Computed values

| compound | system | theory | remark | sum of Ga atomic spin populations [electrons] | sum of N atomic spin populations [electrons] | sum of O atomic spin populations [electrons] | sum of Zn atomic spin populations [electrons] |
|---|---|---|---|---|---|---|---|
| monoclinic Ga<sub>2</sub>O<sub>3</sub> | N-Zn pair (N<sub>O</sub>–Zn<sub>Ga</sub>), charge +2, spin 1, on the Ga site with 4 O at a mean 1.84 Å and the O site with 3 Ga at a mean 1.91 Å, about C1 symmetry | PBEsol on HSE06 geometries | the ground state is unsure | 0.07 | 1.21 | 0.67 | 0.06 |